First-principles data

When ZnMoF<sub>6</sub> in C2/m is calculated with HSE06, the magnetization M is 0.25 Bohr magnetons per atom.
When a sheet of HfZrVS6 in R3 (1 layer) is calculated with r2SCAN+D3(BJ), the magnetization M is 0.11 Bohr magnetons per atom.
When the (110) surface of Fe5PtPd4 in P4/mmm (7.6 Å film) is calculated with HISS (remark: doubtful: the run may have ended in a false, metastable or unconverged electronic or spin state), the magnetization M is 1.87 Bohr magnetons per atom.
We ran HSE06 on the (010) surface of Ta2VO6 in C2/m (7.4 Å film) (remark: doubtful: two programs disagree under PBEsol) and found that its magnetization M is 0.33 Bohr magnetons per atom.
When the (111) Co<sub>3</sub>Ni surface in Pm-3m (4.0 Å thin film) is calculated with HSE06 (remark: doubtful: the cells may be in different spin or electronic states, so their differences needn't come from the stated change), the magnetization M is 1.72 Bohr magnetons per atom.
When L12 FePt<sub>3</sub> in Pm-3m is calculated with HSE06, the magnetization M is 1.33 Bohr magnetons per atom. As measured, FePt3 (disordered, Fm-3m) has a saturation moment per atom of 1 μB (disordered by plastic deformation, 24.9 at.% Fe).
We ran TM on the (110) surface of MnCu2Al Heusler alloy in Fm-3m (8.3 Å film) and found that its magnetization M is 0.97 Bohr magnetons per atom.
When BaAg<sub>2</sub>VS<sub>4</sub> in I222 is calculated with PBEsol, the magnetization M is 0.13 Bohr magnetons per atom.
When a (0001) film of NbCo3 (about 14 Å thick) is calculated with r²SCAN, the magnetization M is 0.53 Bohr magnetons per atom.
When the (110) surface of MnPdAl2 in P4/mmm (4.0 Å film) is calculated with PBEsol, the magnetization M is 0.77 Bohr magnetons per atom.
We ran HSE06 on zircon TbVO<sub>4</sub> and found that its magnetization M is 1.00 Bohr magnetons per atom.
We ran r²SCAN on a (10-10)-oriented film of Ca<sub>3</sub>MnGa<sub>3</sub>Ge<sub>2</sub> (thickness t ≈ 12 Å (ordered-cell indices), Mg substitution at the outermost Ca sites) and found that its magnetization M is 0.39 Bohr magnetons per atom.
We ran HSE06 on a (0001)-oriented film of Ti<sub>4</sub>In<sub>3</sub> (~12 Å thick ({0001} of the parent hexagonal lattice), outermost In replaced by Mg) and found that its magnetization M is 0.71 Bohr magnetons per atom.
When Fe3CoB2 in Fmm2 is calculated with PBEsol, the magnetization M is 0.99 Bohr magnetons per atom.
We ran HSE12s on the (110) surface of CoNi2Cu in P4/mmm (5.2 Å film) (remark: doubtful: the cells may be in different spin or electronic states, so their differences needn't come from the stated change) and found that its magnetization M is 1.01 Bohr magnetons per atom.
We ran HSE06 on the (11-20) surface of SrVZnF6 in P312 (10.8 Å film) and found that its magnetization M is 0.33 Bohr magnetons per atom.